Calculated properties

VMo0.5P0.5O5 (P4/n), random alloy by r2SCAN+U+rVV10 → energy of mixing 23.1 meV atom⁻¹, interaction parameter Ω 0.648 eV per shared site, ρ 3.89 g/cm³, excess volume relative to Vegard's law 0.5 %
Y₀.₂₃₈Hf₀.₇₆₂NiAl (P6̄2m, #189), random alloy by r2SCAN → energy of mixing 11.0 meV atom⁻¹, interaction parameter Ω 0.183 eV per shared site, ρ 8.41 g/cm³, excess volume relative to Vegard's law -0.3 %
Nb(Se₀.₇₅S₀.₂₅)₂ (P6₃/mmc, #194), random alloy by r2SCAN+rVV10 → energy of mixing 1.8 meV atom⁻¹, interaction parameter Ω 0.015 eV per shared site, net spin magnetic moment per atom 0.28 μ_B/atom, ρ 5.80 g/cm³, excess volume relative to Vegard's law 0.4 %
SrBaTi6O13 (C2/m), random alloy by r2SCAN+U → energy of mixing 1.0 meV atom⁻¹, interaction parameter Ω 0.043 eV per shared site, net spin magnetic moment per atom 0.00 μ_B/atom, ρ 4.51 g/cm³, excess volume relative to Vegard's law 0.0 %